First-principles data

HSE06 on r2SCAN geometries gives Mn-substituted SiGe (F-43m, Ge-site dopant fraction 6.25%, dopant concentration 1.5×10²¹ cm⁻³) (long-range-ordered alloy, regularly spaced neutral dopants, constrained to the pristine r2SCAN cell, no SO coupling) (remark: not checked against measurements; its carriers are neither clearly free nor bound) an E_c(L) − E_CBM in the undoped host of 0.426 eV. HSE06-D3(BJ)//r2SCAN+rVV10 gives the reaction Si-H* + Ni(iPr-amd)2 → Si-Ni(iPr-amd)* + HiPr-amd (ligand exchange on a hydrogen-ended surface; iPr-amd = N,N'-diisopropylacetamidinato) on Si(100)-(2×1), with one H on each dimer atom (1.18 nm² cell) (remark: not checked against measurements) a pre-reaction adsorption energy, negative when bound of -1.06 eV, a reaction energy from separated reactants to separated products of -0.12 eV, a reaction energy ΔE, separated reactants → separated products, at the most favorable site found of -0.25 eV, an energy of the adsorbed products relative to the separated reactants, before desorption of -1.37 eV and a desorption energy E_des (gaseous product) of 1.26 eV. r2SCAN+rVV10 gives one CH4 molecule in GeS2 (amorphous) (solute at rest in its lowest-energy site in one amorphous cell, centred 2.98 Å from the nearest atom of the solute-free host, minimum solute–host separation r(H–S) = 2.77 Å) (remark: a learned potential made the glass) a 7th highest harmonic vibrational wavenumber of the guest in the rigid glass of 1320 cm⁻¹, a 8th highest harmonic vibrational wavenumber of the guest in the rigid glass of 1310 cm⁻¹, a 9th highest harmonic vibrational wavenumber of the guest in the rigid glass of 1290 cm⁻¹, a 10th highest harmonic vibrational wavenumber of the guest in the rigid glass of 280 cm⁻¹, a 11th highest harmonic vibrational wavenumber of the guest in the rigid glass of 200 cm⁻¹ and a 12th highest harmonic vibrational wavenumber of the guest in the rigid glass of 180 cm⁻¹. HSE06 on r2SCAN+rVV10 geometries predicts that rock salt AlN with C on 4.17% of the anion sites and O on 4.17% of the anion sites (fully relaxed Al48C2N44O2 supercell) (remark: not checked against measurements) has a valence band offset relative to the wurtzite phase (anion-aligned) of 0.44 eV and a conduction band minimum relative to that of the wurtzite phase, anion-aligned of 1.34 eV. transition-state theory on ωB97M-V//r2SCAN+rVV10 gives the reaction O-H* + O-SiH2Me* → (O)2SiHMe* + H2 (later ligand exchange; following O-H* + SiH3Me → O-SiH2Me* + H2; the grafted Si is bonded to one O of the surface) on amorphous SiO2 surface with an OH density of 4.1 nm⁻² (surface cell area 1.45 nm²) (remark: r2SCAN+rVV10 missed its lab check on barriers; one patch of a glass that a learned potential made) a common logarithm of the reaction rate constant over the barrier (s⁻¹) at T = 100 °C of -7.4, a common logarithm of the reaction rate constant over the barrier (s⁻¹) at T = 200 °C of -3.4, a common logarithm of the reaction rate constant over the barrier (s⁻¹) at T = 300 °C of -0.8 and a common logarithm of the reaction rate constant over the barrier (s⁻¹) at T = 400 °C of 1.1. r2SCAN+rVV10//rev-vdW-DF2 gives CH3C(CH2)N on Si-terminated CoSi2(111) with 16.1 preadsorbed Si atoms per nm² (1.12 nm² surface supercell) (remark: the same calculation in rev-vdW-DF2 missed its lab check on clean surfaces) an E_f [CH4(g)/NH3(g)/H2(g) reference] of 2.78 eV and a ΔΔE_ads vs. clean surface (positive = weaker binding) of 0.43 eV. BEEF-vdW on rev-vdW-DF2 geometries gives an ordered monolayer of the thiol C11H22S (R-SH → RS* + H*, R = undec-10-enyl, H* on a surface anion) on rutile TiO2, clean (110) surface (grafting density 2.61 molecules/nm², 1 per simulation cell) (remark: this kind of calculation missed its lab check; sensitive to the slab's thickness; such changes were mostly too negative; protons moved, so the layer isn't quite the equation's product) a work function shift ΔΦ on coating (vacuum-level step, excluding band bending) of -1.18 eV. BEEF-vdW + harmonic transition-state theory on rescaled rev-vdW-DF2 geometries and vibrations gives inward Si diffusion at stepped Mo(321) (1.8 silicon atoms per square nanometre, from its most stable site on the surface to its most stable site 2.15 to 4.3 Å down) (remark: not checked against measurements; a whole plane shifted sideways, so it may depend on the slab's size; a lower route may have been missed; the saddle leads to a state with a displaced host atom) a decimal logarithm of the rate constant k in reciprocal seconds at 200 °C of -58.1, a decimal logarithm of the rate constant k in reciprocal seconds at 300 °C of -45.9 and a decimal logarithm of the rate constant k in reciprocal seconds at 400 °C of -37.2. r2SCAN+rVV10 gives perovskite-phase BaTiO3 with 1 gallium and 1 tantalum co-substituted for titanium in every 8 formula units (most favorable arrangement found, cell and ions relaxed, space group Cm (No. 8), referred to pseudo-cubic axes a ≤ b ≤ c) (remark: not checked against measurements; the cell is polar, so this may be a frozen ferroelectric's response; includes local shifts around the defects) a polarization P from ionic displacements and formal charges of 15.6 μC/cm². HSE06-D3(BJ)//r2SCAN+rVV10 predicts that the reaction O-In(acac)2* + H2O → O-In(OH)(acac)* + Hacac (co-reactant's ligand exchange; following O-H* + In(acac)3 → O-In(acac)2* + Hacac; the grafted In is bonded to two O of the surface) on amorphous InGaZnO4 surface with an OH density of 6.9 nm⁻² (surface cell area 1.16 nm²) (remark: r2SCAN+rVV10 missed its lab check on barriers; a higher saddle may lie on the way; one patch of a glass that a learned potential made; the path ends above the lowest product, and the step's own rise may be far lower) has an overall energy barrier including desorption (largest rise from any state to a later one) of 2.19 eV. GGA-PBEsol gives the band of the symmetric Hf-N stretch of NH2 bonded to Hf (one mode per cell) at the reacting site after the step N-Hf(NH2)(NEtMe)2* + NH3 → N-Hf(NH2)2(NEtMe)* + HNEtMe (earlier: Hf(NEtMe)4 binds at N-H and loses NEtMe as HNEtMe, then NH3 replaces the grafted group's NEtMe with NH2, releasing HNEtMe) on β-Si3N4(0001) surface terminated with 6.0 NH2 and 6.0 NH per nm² (1.5 nm² supercell) (remark: the product may have lower forms) a mean bond distance of the stretching bonds of 2.049 Å. G0W0@ωB97X-D3(BJ)//ωB97X-D3(BJ) gives gaseous BCl(OtBu) (name: (tert-butoxo)chloroboron) (remark: not checked against measurements) a binding energy of occupied level 1 counted down from the HOMO, degenerate levels counted once of 8.2 eV, a binding energy of occupied level 2 counted down from the HOMO, degenerate levels counted once of 11.4 eV, a binding energy of occupied level 3 counted down from the HOMO, degenerate levels counted once of 11.8 eV, a binding energy of occupied level 4 counted down from the HOMO, degenerate levels counted once of 12.2 eV, a binding energy of occupied level 5 counted down from the HOMO, degenerate levels counted once of 12.4 eV and a binding energy of occupied level 6 counted down from the HOMO, degenerate levels counted once of 12.5 eV. B3LYP-D4/C-PCM gives the fourth first-order saddle point for rupture of the Si-Ge bond of the SiH2(GeH3)-GeH3 cluster (a model of SiGe) by F⁻ in aqueous solution (2 further explicit waters, etchant at 1 mol/L, associative path; at this point: H transfer) a Si(central)–Ge(leaving) bond length of 4.247 Å and a magnitude of the imaginary vibrational frequency of 1248 cm⁻¹. r2SCAN ΔSCF on r2SCAN+rVV10 geometries gives a Cl atom (bonded to Ti of the surface) of reacted PCl3 (split into Cl2P (on Ti) and Cl (on Ti)) on bare TiN(100) surface (adsorption density 0.86 nm⁻²) (remark: not checked against measurements; other products may be lower) a ΔBE(Cl 2p3/2) vs. Cl bonded to P in PCl3(g) (adsorbate-free surface work function Φ added) of -5.66 eV, a Cl 2p3/2 BE shift, initial-state part (adsorbate-free surface WF added, reference: Cl bonded to P in gas-phase PCl3) of -3.40 eV and an electronic relaxation part of the work-function-corrected chlorine 2p3/2 XPS shift vs. Cl attached to P in PCl3 vapour (Φ of the adsorbate-free surface added) of -2.26 eV. r2SCAN+rVV10 predicts that a surface O atom (bonded to 2 Zr, and to Si of the adsorbate; level with the adsorbate-free surface's top heavy atom) beside reacted SiMe3Cl (split into C3H9Si (on O) and Cl (on Zr)) on fluorine-terminated m-ZrO2(001) with a bridging F density of 7.5 nm⁻² (adsorption density 0.93 nm⁻²) (remark: other products may be lower) has a minimum bond distance r_min(O–Zr) of 2.13 Å, a largest bonded O–Zr distance of 2.15 Å and an O–Si bond length to the adsorbate of 1.72 Å. r²SCAN gives the Sc-Ta pair (Sc(Hf)–Ta(Hf)) in monoclinic hafnium(IV) oxide (charge state 0) (remark: such values missed their lab check) an initial-state O 1s ΔBE referenced to the defect-free host (1 atom, distance to defect center 3.1 Å, algebraic minimum over 2 nonequivalent sites at that distance) of -0.17 eV, an initial-state O 1s core-level binding energy shift relative to the pristine crystal for an atom 3.1 Å from the defect center (higher value of 2 inequivalent site types at that distance) of 0.23 eV, an O 1s binding energy shift relative to defect-free bulk in the initial-state approximation (single atom 3.3 Å from the defect centre) of 0.26 eV, an O 1s binding energy shift relative to defect-free bulk in the initial-state approximation (single atom 3.4 Å from the defect centre) of -0.24 eV, an O 1s binding energy shift relative to defect-free bulk in the initial-state approximation (single atom 3.8 Å from the defect centre) of 0.22 eV and an O 1s binding energy shift relative to defect-free bulk in the initial-state approximation (single atom 3.9 Å from the defect centre) of -0.25 eV. r2SCAN+rVV10 predicts that the band of the rock of CH2 bonded to two C (the lower in wavenumber of 2 such; one mode per cell) at the reacting site after the step Ru(chd)(CO)3 → Ru(chd)(CO)2* + CO (chd = 1,3-cyclohexadiene) on hydroxylated α-Al2O3(0001), with 15.3 bridging OH per nm² (1.4 nm² cell) (remark: such values missed their lab check in r2SCAN+rVV10; the product may have lower forms) has an ω_harm of 817 cm⁻¹ and a harmonic wavenumber after deuteration (H → D) of 625 cm⁻¹. r2SCAN+rVV10//rev-vdW-DF2 gives the reaction CH3CH(CH3)OH* → CH3C(CH3)OH* + H* on Ir(111) precovered with 7.8 Cl per nm² (1.03 nm² cell) (remark: the same calculation in rev-vdW-DF2 missed its lab check on clean surfaces' barriers; the layer rearranges into a higher form than its reference, and a lower one may exist; the barrier may be too high, as the path starts above the reactants' lowest state; the search may have missed a lower arrangement of the layer; the barrier may be too low, as DFT didn't follow the whole path) a transition-state energy relative to the adsorbed reactant of 0.78 eV. binary-encounter-Bethe (BEB) theory on Hartree-Fock orbitals with an ωB97M-V threshold gives gaseous TeF5 (name: tellurium pentafluoride) (remark: this method missed its lab check) a σ_max (total electron-impact ionization) of 7.56 Å². r2SCAN+rVV10 predicts that a Ta atom (in Cl4Ta; bonded to 4 Cl, and to 3 Rh of the surface) of the adsorbed product of the step TaCl5 → TaCl4* + Cl* on bare Rh(111) (coverage 1.01 per nm²) (remark: the product may have lower forms) has a minimum bond distance r_min(Ta–Cl) of 2.31 Å, a largest bonded Ta–Cl distance of 2.45 Å, a shortest Ta–Rh bond length to the surface of 2.33 Å, a longest Ta–Rh(surf) bond length of 3.04 Å and a Δz above the uppermost heavy atom of the adsorbate-free surface of 2.2 Å. LAK on r2SCAN geometries gives a Ga atom (bonded to 4 O; 2.50 Å from the defect) at interstitial H (charge -1; as a hydroxyl; nearest metals Ga at 2.5 Å, In at 2.7 Å, In at 2.8 Å, In at 3.0 Å and Ga at 3.0 Å) in amorphous In-Ga-Zn oxide (In:Ga:Zn = 2:3:1) (remark: such values missed their lab check; a learned potential made the glass; it may ionize in a larger cell; metals trap two of the electrons, and in HSE06 such forms are almost never as stable as charge +1) a ⁷¹Ga C_Q of -23.2 MHz. ωB97X-D3(BJ) predicts that the pre-reactive complex for gas-phase ligand exchange between CuI and Al(CH3)2Cl to form CuCl and Al(CH3)2I (S = 0) has an entropy minus the summed entropies of the isolated reactants, all at 1 bar and 298 K of -155.2 J/(mol K), a Cu–Al bond length (additional bond between the reactants) of 2.39 Å, a Mayer bond order of the extra copper–aluminum bond connecting the two reactant fragments of 0.28, a Cu–C bond length (additional bond between the reactants) of 2.04 Å, a Mayer bond order of the extra copper–carbon bond connecting the two reactant fragments of 0.58 and a net Hirshfeld charge on the first reactant moiety of 0.22 e. r2SCAN+rVV10 predicts that polar orthorhombic (Pca21) Hf0.5Zr0.5O2 with Mg on 6.25% of the cation sites and compensating vacancies on 3.12% of the O sites (+2% biaxial strain relative to the polar phase's (001) plane, lowest-energy orientation for this phase, one Hf15Zr15Mg2O62 SQS cell) has a mean atomic charge of Mg from Bader analysis of 1.77 e, a mean atomic charge of Hf from Bader analysis of 2.73 e, a mean atomic charge of Zr from Bader analysis of 2.69 e and a mean atomic charge of O from Bader analysis of -1.37 e. r²SCAN gives an O atom (bonded to 5 Zn; 3.78 Å from the defect) at an O vacancy (charge 0; the missing O was bonded to 2 In and 1 Zn; nearest metals Zn at 1.2 Å, In at 1.9 Å, In at 2.1 Å, Zn at 3.2 Å and Zn at 3.4 Å) in amorphous In-Zn-O with In:Zn = 1:3 (remark: such values missed their lab check; a learned potential made the glass) a ¹⁷O quadrupolar coupling constant C_Q of 2.91 MHz and a quadrupole asymmetry parameter η of 0.35.